Calculated properties

[DFT (r2SCAN)] zircon-type ZrSiO₄, zirconium-site vanadium: Q_Bader(V), q = +1 = 2.39 e, Q_Bader(V), q = 0 = 2.27 e, Q_Bader(V), q = -1 = 2.03 e, Q_Bader(V), q = -2 = 1.60 e